Simulation summary

| compound | symmetry | system | theory | remark | surface energy [J/m²] |
|---|---|---|---|---|---|
| BeFe2Si | I4/mmm, No. 139 | (114) slab | r2SCAN | - | 2.3 |
| MoSn2 | P6222 | (10-11) surface | r2SCAN | - | 1.1 |
| CuTi3O | Cmcm, No. 63 | (010) slab | PBEsol | - | 2.1 |
| Ga3Zn3Nb | R-3m, No. 166 | (10-14) slab | r2SCAN | - | 1.3 |
| ordered Mg0.25Cd0.75Se | Pmn2_1, No. 31 | (100) slab | r²SCAN+rVV10 | - | 0.5 |
| Co3P | I-4, No. 82 | (310) slab | r2SCAN | - | 1.9 |
| Pt2Si3 | P6_3/mmc, No. 194 | (0001) slab | r2SCAN | - | 1.3 |
| Sn15CrO32 | Fmmm, No. 69 | (011) slab | r2SCAN | may be polar | 1.4 |
| Pd3B | Pnma | (001) surface | r2SCAN | - | 1.5 |
| skutterudite Os4LaSb12 | - | (100) slab | r²SCAN+rVV10 | - | 1.2 |
| LiInS2 | Pna21 | (120) surface | r2SCAN | - | 0.6 |
| antiperovskite BiCa3N | - | (210) slab | r2SCAN | - | 1.1 |